Computed values

* Zr2Co2Ga3Al7 [Pmm2]: r2SCAN volume 15.8 Å³/atom